First-principles data

Formula; Case; Theory; Remark; Stable charge state with the Fermi level at the VBM of monolayer WS2 [e]; Energetically favored charge state for a Fermi energy at the bottom of the conduction band of single-layer WS2 [e]
O DB with two Hf back bonds near the amorphous HfO2/monolayer WS2 interface; within non-crystalline HfO2, 1.2 Å from interface no. 1; HISS; "one site in one model; shallow levels aren't counted"; 0.00; -1